With DFT-LDA, we obtain for PtLi [Pmmn] an average DOS within approximately ±0.2 eV of the Fermi level of 0.552 states/eV per atom and a mean Fermi speed of 4.497 10⁵ m/s.
With r2SCAN-L, we obtain for Mo3Ru3Ga2 [R3m] (remark: doubtful: the average over energy may be far from the value at the Fermi level itself, and can even change the other way) an average DOS within approximately ±0.2 eV of the Fermi level of 0.413 states/eV per atom.
With HSE06 hybrid DFT, we obtain for B2 PdAl [Pm-3m] (under biaxial strain of -0.8% in the (001) plane) an average DOS within approximately ±0.2 eV of the Fermi level of 0.258 states/eV per atom and a mean Fermi speed of 12.75 10⁵ m/s.
With LDA+U+SOC, we obtain for NdAuAl [P-62m] (in the unit cell of NdCuAl) (remark: doubtful) an average DOS within approximately ±0.2 eV of the Fermi level of 1.498 states/eV per atom.
Calculations on NbWMoSe6 [P3m1] with r2SCAN+rVV10 yield an average DOS within approximately ±0.2 eV of the Fermi level of 0.305 states/eV per atom, a polycrystalline shear modulus in the Voigt-Reuss-Hill approximation of 32.82 GPa, a VRH Young's modulus of 80.85 GPa, an elastic tensor component C11 of 179.6 GPa, an elastic tensor component C12 of 49.92 GPa and an elastic tensor component C13 of 13.49 GPa.
With r2SCAN+SOC, we obtain for YGe3 [Cmcm] (at 2 GPa) an average DOS within approximately ±0.2 eV of the Fermi level of 0.283 states/eV per atom.
Calculations on TaNb2C3 [Immm] (at 3 GPa) with DFT (PBEsol) yield an average DOS within approximately ±0.2 eV of the Fermi level of 0.326 states/eV per atom.
Calculations on AlTi2C [Cmmm] with WC yield an average DOS within approximately ±0.2 eV of the Fermi level of 0.764 states/eV per atom and a mean Fermi speed of 2.709 10⁵ m/s.
Experiment gives MnPd (P4/mmm) an ordered moment of 4.4 μB (for Mn, neutron diffraction). Calculations on B2 MnPd [Pm-3m] with DFT-LDA (remark: not the ground state) yield an average DOS within approximately ±0.2 eV of the Fermi level of 0.628 states/eV per atom, a spin polarisation near the Fermi level of -60.36 % and a maximum site-projected spin moment of 3.756 Bohr magnetons.
Calculations on MgHf3N [Pm-3m] with TPSS yield an average DOS within approximately ±0.2 eV of the Fermi level of 0.561 states/eV per atom.
Calculations on Nb3MoAs6 [Cm] (3 GPa) with r2SCAN meta-GGA yield an average DOS within approximately ±0.2 eV of the Fermi level of 0.344 states/eV per atom.
With WC, we obtain for HfFe2 [Fd-3m] (tetrahedral spin order) an average DOS within approximately ±0.2 eV of the Fermi level of 1.117 states/eV per atom, a maximum site-projected spin moment of 1.120 Bohr magnetons and a total energy with respect to the ferromagnetically initialised state of 115.2 meV per Fe atom.
Calculations on RhNi2Cu2Al5 [P4mm] (under biaxial strain of -1% in the (001) plane) with OFR2 yield an average DOS within approximately ±0.2 eV of the Fermi level of 0.336 states/eV per atom.
With DFT-LDA, we obtain for Co7Pt [Fmm2] (in the unit cell of Ru7Pt) an average DOS within approximately ±0.2 eV of the Fermi level of 1.102 states/eV per atom, a spin polarisation near the Fermi level of -67.74 % and a maximum site-projected spin moment of 1.817 Bohr magnetons.
Calculations on C54 TiGe2 (+3% strain along [100], no Poisson relaxation) with r2SCAN meta-GGA yield an average DOS within approximately ±0.2 eV of the Fermi level of 0.340 states/eV per atom, an E_strained − E_unstrained of 9.754 meV per atom and a uniaxial stress (tension positive) of 6.395 GPa.
Calculations on InTe [Fm-3m] (+2% uniaxial strain along [110], other dimensions held) with r2SCAN+D3(BJ) yield an average DOS within approximately ±0.2 eV of the Fermi level of 0.468 states/eV per atom, a mean Fermi speed of 9.642 10⁵ m/s, an E_strained − E_unstrained of 2.042 meV per atom and a uniaxial stress (tension positive) of 1.322 GPa.
With DFT (PBEsol), we obtain for Sc2FeAlC [P4/mmm] (6 GPa) an average DOS within approximately ±0.2 eV of the Fermi level of 0.533 states/eV per atom.
Calculations on LuIrAl [P-62m] (under biaxial strain of -2.4% in the (0001) plane) with r2SCAN meta-GGA yield an average DOS within approximately ±0.2 eV of the Fermi level of 0.712 states/eV per atom, an E_strained − E_unstrained of 4.676 meV per atom and an average in-plane normal stress (+ tensile, − compressive) of -1.988 GPa.
With optPBE-vdW, we obtain for Ir3Co4Rh [P4mm] an average DOS within approximately ±0.2 eV of the Fermi level of 1.348 states/eV per atom, a spin polarisation near the Fermi level of -15.62 % and a maximum site-projected spin moment of 1.710 Bohr magnetons.
With WC, we obtain for Fe2PtNi5 [Cmmm] (under biaxial strain of +1% in the (001) plane) an average DOS within approximately ±0.2 eV of the Fermi level of 0.733 states/eV per atom, a spin polarisation near the Fermi level of -58.01 % and a maximum site-projected spin moment of 2.907 Bohr magnetons.
With HSE12, we obtain for BaMn2Si2 [I4/mmm] (remark: doubtful: it relaxed to a cell whose proportions differ from the given one's by over 8%) an average DOS within approximately ±0.2 eV of the Fermi level of 0.086 states/eV per atom and a maximum site-projected spin moment of 4.468 Bohr magnetons.
With HSE06 hybrid DFT, we obtain for HfMo2Se4Te2 [Cm] an average DOS within approximately ±0.2 eV of the Fermi level of 0.356 states/eV per atom.
Calculations on TiNbPd8 [P4/m] (at 6 GPa) with optPBE-vdW yield an average DOS within approximately ±0.2 eV of the Fermi level of 0.867 states/eV per atom.
With WC, we obtain for CuS [F-43m] an average DOS within approximately ±0.2 eV of the Fermi level of 0.814 states/eV per atom and a mean Fermi speed of 4.983 10⁵ m/s.